Task: estimate the DFT-r2SCAN result for wurtzite CdS (P63mc) with Al on 6.25% of the Cd sites (1.2×10²¹ cm⁻³) (periodic array of neutral dopants, at the undoped r2SCAN+rVV10 lattice, no spin-orbit coupling) (remark: not checked against measurements).
Answer: Fermi level position above the conduction band edge of the undoped host in the rigid-band approximation (RBA) at the same electron count 1.348 eV and DOS(E$_{F}$) of the pristine host under equivalent rigid-band electron doping 2.3e+21 per eV per cm³

Task: estimate the DFT-r2SCAN result for boron trapped by the nitrogen vacancy in V$_{2}$N (P$\bar{3}$1m, trigonal) (the lowest of the inequivalent N sites) (remark: not checked against measurements; the lowest interstitial has a host atom off its site, which may take a high barrier to reach; in the undisturbed crystal it would dissolve less, bind to vacancies more strongly and perhaps move faster).
Answer: base-10 logarithm of the number of vacancies per host atom needed to bind half of the boron atoms at 100 °C -28.6, base-10 logarithm of the number of vacancies per host atom needed to bind half of the boron atoms at 400 °C -16.0 and base-10 logarithm of the number of vacancies per host atom needed to bind half of the boron atoms at 800 °C -10.1